Calculated properties

According to r2SCAN with HSE06 band edges, a Ca-on-Hf antisite defect (Ca(Hf)) in Ca6HfO8 (Fm-3m, cubic) (Δμ at the growth limit of lowest defect ΔH_f) (remark: further charges may be stable) has a defect formation energy with E_F halfway between the VBM and CBM of 0.81 eV.

According to r2SCAN meta-GGA, AuPt3Th4 (Imm2, orthorhombic) has an EFG V_zz (Au) of 15.1 ×10²¹ V/m², a quadrupole asymmetry parameter for gold of 0.43, an Au quadrupolar coupling magnitude of 200 MHz and an Au NQR frequency ν_NQR (highest line) of 103 MHz.

At the r2SCAN meta-GGA level, LuPt2Si (Pnma, orthorhombic) shows a quadrupole asymmetry parameter for silicon of 0.14.

At the r2SCAN meta-GGA level, Fe2Si2Zr (I4/mmm, tetragonal) shows a Neel temperature of 1170 K and a maximum spin-wave velocity of 21 km/s.

At the r2SCAN+rVV10 shifted to the HSE06 gap level, B2F8Na (C2/m, monoclinic) shows an Abbe's number of 5.8.

According to r2SCAN+SOC, Ni2PdPt (Pmmm, orthorhombic) has an orbital magnetic moment of nickel with spins along c of 0.041 μB, an orbital magnetic moment of platinum with spins along c of 0.119 μB, a Ni orbital moment for magnetization along the a axis of 0.044 μB and a Pd orbital moment for magnetization along the a axis of 0.010 μB.

According to r2SCAN meta-GGA, F6FrPo (R-3m, rhombohedral) has a conduction-band effective mass parallel to the ab plane of 7.7 m₀ and an electron m* (∥ c) of 8.7 m₀.

At the r2SCAN meta-GGA level, Pd2Pt5Zn2 (C2/m, monoclinic) shows a quadrupole asymmetry parameter for palladium of 0.15.

According to r2SCAN with HSE06 band edges, Zr substituting for La (Zr(La)) in Ba2BiLaO6 (C2/m, monoclinic) (Δμ at the growth limit of lowest defect ΔH_f) has a defect formation energy with E_F halfway between the VBM and CBM of 0.10 eV.

At the r2SCAN meta-GGA level, C40 Si2Ta shows a width of the largest phonon bandgap of 18 cm^-1.

According to r2SCAN with HSE06 band edges, Cl substituting for O (Cl(O)) in scheelite CaO4W (remark: further charges may be stable) has an E(+1/0) - E_VBM of 3.88 eV and an E_CBM - E(+1/0) of 1.81 eV.

At the r2SCAN+rVV10 level, I6KNa2Np (R3, rhombohedral) shows an energy above the hull (EAH) of 44 meV atom⁻¹.

At the r2SCAN meta-GGA level, Ag3GaIn8 (Pm-3m, cubic) shows an energy above the hull (EAH) of 3 meV atom⁻¹.

According to HSE06 hybrid DFT, a H interstitial (H(i)) in In2P4SnZn (I-42m, tetragonal) has an E(+1/-1) - E_VBM of 1.22 eV and an E_CBM - E(+1/-1) of 0.23 eV.

At the r2SCAN+SOC level, MnZn2 (I4_1/amd, tetragonal) shows an orbital magnetic moment of manganese with spins along c of 0.010 μB and a Mn orbital moment for magnetization along the a axis of 0.010 μB.

At the r2SCAN meta-GGA level, CrMg6NiO8 (P4/mmm, tetragonal) shows a Curie-Weiss temperature θ_CW of 412 K.

According to r2SCAN+SOC, GaO4Ru (P2_1/c, monoclinic) has a μ_orb of Ru (spins ∥ b) of -0.011 μB and an orbital magnetic moment of ruthenium with spins along [−0.85 0 1] of -0.010 μB.

At the r2SCAN meta-GGA level, Ba2AuZn4Ge3 (P-4m2) shows an elastic constant C12 of 31.3 GPa and an elastic constant C44 of 14.5 GPa.

At the r2SCAN+U+rVV10 level, Cl8Fe2Os (P-1, triclinic) shows an effective hole mass along a direction 3 degrees from the crystallographic b axis of 3.9 m₀ and a hole effective mass at 4° from the a axis of 12 m₀.

At the r2SCAN meta-GGA level, AlLa3MgS7 (P6_3, hexagonal) shows a powder SHG coefficient of 0.69 pm/V, a largest nonlinear optical coefficient d with fundamental and second harmonic polarised in the same direction of 1.36 pm/V and a Miller's delta of 0.006 pm/V.

According to r2SCAN+SOC, HfMnRhRu (F-43m, cubic) has a magnetocrystalline anisotropy constant of -0.45 MJ/m³ and a MCA energy of -0.18 meV per magnetic atom.

At the HSE06+SOC level, mobile holes (h⁺) in AsGePZn (R3m, rhombohedral) shows a maximum PF/τ at room temperature of 8.0 ×10¹⁰ W/(m K² s), a maximum PF/τ at 600 K of 23 ×10¹⁰ W/(m K² s) and a maximum PF/τ at 900 K of 40 ×10¹⁰ W/(m K² s).

According to r2SCAN meta-GGA, MoTa3W (C2/m, monoclinic) has an optical dielectric constant (real part, 633 nm) of -0.26.

According to r2SCAN meta-GGA, AgCa8Zn2 (C2/m, monoclinic) has an energy above the hull (EAH) of 34 meV atom⁻¹, a cohesive energy of 2.17 eV/atom, a DOS at E_F of 0.83 per eV per atom and an unenhanced Sommerfeld coefficient γ of 21.4 mJ/(mol K²).

At the HSE06+SOC level, AlPSiSr2 (P2_1/m, monoclinic) shows a thermoelectric power of the undoped crystal along its least conducting principal axis at 900 K of -47 μV/K.

At the r2SCAN+SOC level, NiRh5Al4 (P4/mmm) shows a magnetocrystalline anisotropy constant of 0.12 MJ/m³ and a MCA energy of 0.099 meV per magnetic atom.

According to r2SCAN meta-GGA, AlGaN2 (0001) contacted by HfMo2 has an energy per unit interface area of 0.16 J m-2.

According to r2SCAN meta-GGA, Ir-193 Moessbauer spectrometry of IrO16Ru7 (Immm, orthorhombic) has a nuclear quadrupole splitting of Ir of -3.48 mm/s, an EFG V_zz (Ir) of -20.2 ×10²¹ V/m² and a quadrupole asymmetry parameter for iridium of 0.86.

According to r2SCAN meta-GGA, AuIn3La (I4mm, tetragonal) has an EFG V_zz (Au) of -4.71 ×10²¹ V/m² and a quadrupole asymmetry parameter for gold of 0.00.

According to r2SCAN meta-GGA, AuCuZr4 (P4/mmm, tetragonal) has an EFG V_zz (Au) of -18.4 ×10²¹ V/m² and a quadrupole asymmetry parameter for gold of 0.00.

At the r2SCAN with HSE06 band edges level, Al substituting for Sn (Al(Sn)) in BaF6Sn (R-3, rhombohedral) (Δμ at the growth limit of lowest defect ΔH_f) (remark: further charges may be stable) shows a defect formation energy with E_F halfway between the VBM and CBM of 0.09 eV.

At the r2SCAN meta-GGA level, HPtZr (P4/nmm, tetragonal) shows an EFG V_zz (Pt) of -9.31 ×10²¹ V/m² and a quadrupole asymmetry parameter for platinum of 0.00.